| Compound | Functional | Remark | Formation energy from the elements [eV/atom] |
|---|---|---|---|
| antiperovskite Ti₃TlC | MS2 | doubtful: it includes the strain energy of another functional's geometry | -0.54 |